The (100) surface of MgLaRhSi2 (space group I-4m2) (6.2 Å film) was studied in PET-OMat-S (machine-learned potential), where its surface formation energy equals 1.3 J m⁻².
Within r²SCAN+SOC, a ZrMoGe(010) slab (space group Pnma, orthorhombic) (film thickness 3.5 Å) is found to have a surface formation energy of 2.1 J m⁻².
Within DFT (PBEsol), a VPt5Ni6(001) slab (space group Immm, orthorhombic) (film thickness 11.3 Å) is found to have a surface formation energy of 2.2 J m⁻².
a SrHN(110) slab (space group Cmcm, orthorhombic) (film thickness 12.0 Å) was studied in HSE06 hybrid DFT, where its surface formation energy equals 0.5 J m⁻².
Within HSE06 hybrid DFT, a CaMgLa2(110) slab (space group P4mm, tetragonal) (film thickness 5.2 Å) (remark: doubtful: it includes the strain energy of another functional's geometry) is found to have a surface formation energy of 0.6 J m⁻².
a Cd2Zn3S4Se(010) slab (space group Imm2, orthorhombic) (film thickness 7.9 Å) was studied in r²SCAN+SOC (remark: doubtful: it includes the strain energy of another functional's geometry), where its surface formation energy equals 0.5 J m⁻².
Within DFT (PBEsol), the (11-20) surface of Ru2NiCu5 (space group P3m1) (3.9 Å film) is found to have a surface formation energy of 2.3 J m⁻².
Within DFT-LDA, a VIr2Al8(001) slab (space group Immm, orthorhombic) (film thickness 16.6 Å) (remark: doubtful: it includes the strain energy of another functional's geometry) is found to have a surface formation energy of 2.2 J m⁻².
Within r²SCAN+rVV10, a HfTi3Pd2(110) slab (space group P4mm, tetragonal) (film thickness 8.8 Å) is found to have a surface formation energy of 2.3 J m⁻².
Measurements on Ni (Fm-3m) find a mean surface energy of 2.28 J/m² (solid-vapor surface). The (11-20) surface of hcp Ni (space group P63/mmc) (7.3 Å film) was studied in r2SCAN meta-GGA (remark: doubtful: it includes the strain energy of another functional's geometry), where its surface formation energy equals 2.3 J m⁻².
a Pb3SnS4(010) slab (space group P21/m, monoclinic) (film thickness 10.3 Å) was studied in HSEsol (remark: doubtful: it includes the strain energy of another functional's geometry), where its surface formation energy equals 0.4 J m⁻².
Within r2SCAN meta-GGA, a Ti4NbGa3(100) slab (space group I4/mmm, tetragonal) (film thickness 4.4 Å) is found to have a surface formation energy of 1.8 J m⁻².
a zircon-type YCrO4(110) slab (film thickness 10.0 Å) was studied in GAM (remark: doubtful: it includes the strain energy of another functional's geometry), where its surface formation energy equals 0.7 J m⁻².
Within HSE06 hybrid DFT, a Ta3MoSi2(110) slab (space group Fmm2, orthorhombic) (film thickness 6.5 Å) (remark: doubtful: it includes the strain energy of another functional's geometry) is found to have a surface formation energy of 2.6 J m⁻².
a LaIr2Ge2(100) slab (space group P4/nmm, tetragonal) (film thickness 6.4 Å) was studied in HSE06 hybrid DFT (remark: doubtful: it includes the strain energy of another functional's geometry), where its surface formation energy equals 1.5 J m⁻².
a CsAuSe2S(001) slab (space group C2/c, monoclinic) (film thickness 10.6 Å) was studied in r²SCAN+D3(BJ)+SOC (remark: doubtful: it includes the strain energy of another functional's geometry), where its surface formation energy equals 0.2 J m⁻².
Within BEEF-vdW, a Nb3WMo2(010) slab (space group Cm, monoclinic) (film thickness 9.6 Å) (remark: doubtful: it includes the strain energy of another functional's geometry) is found to have a surface formation energy of 3.3 J m⁻².
Within DFT-LDA, the (010) surface of PtAuAg2 (space group C2/m) (5.6 Å film) (remark: doubtful: it includes the strain energy of another functional's geometry) is found to have a surface formation energy of 1.8 J m⁻².
a Ti3Ni2Si4(001) slab (space group C2/m, monoclinic) (film thickness 20.4 Å) was studied in DFT (PBEsol), where its surface formation energy equals 1.7 J m⁻².
Within PET-OMat-S (machine-learned potential), the (100) surface of Mn3Ga2Al (space group Cmmm) (3.8 Å film) is found to have a surface formation energy of 1.5 J m⁻².
Within r2SCAN meta-GGA, the (100) surface of HfIr2In (space group I4/mmm) (4.3 Å film) is found to have a surface formation energy of 2.0 J m⁻².
Within r2SCAN meta-GGA, a CrRhAs(10-10) slab (space group P-62m, hexagonal) (film thickness 22.1 Å) (remark: not the ground state) is found to have a surface formation energy of 1.5 J m⁻².
The (111) surface of Ti3Te (space group Pm-3m) (11.8 Å film) was studied in DFT-LDA (remark: doubtful: it includes the strain energy of another functional's geometry), where its surface formation energy equals 1.5 J m⁻².
an IrRhIn2(110) slab (space group Fm-3m, cubic) (film thickness 9.1 Å) was studied in r²SCAN+SOC, where its surface formation energy equals 1.2 J m⁻².